* CaAgF3 in R3c, neutral Ca vacancy, 30-atom cell, from the pure elements: HSE06 (remark: doubtful: it includes the strain energy of another functional's geometry) formation enthalpy 11.25 eV
* Pd<sub>3</sub>Zn<sub>2</sub>O<sub>8</sub> in C2/m, neutral native palladium interstitial (Pd<sub>i</sub>), 26-atom supercell, referenced to the pure elements: AM05 (remark: doubtful: it includes the strain energy of another functional's geometry) formation enthalpy 2.29 eV
* Mn<sub>3</sub>CuAl<sub>4</sub> in P4/mmm, neutral antisite manganese on the copper sublattice (MnCu), 32-atom supercell, referenced to the pure elements: r²SCAN+rVV10 (remark: doubtful: it includes the strain energy of another functional's geometry) formation enthalpy 0.28 eV
* KNa2P in Pmmn, neutral F interstitial, 32-atom cell, from the pure elements: optB88-vdW (remark: doubtful: it includes the strain energy of another functional's geometry) formation enthalpy -4.73 eV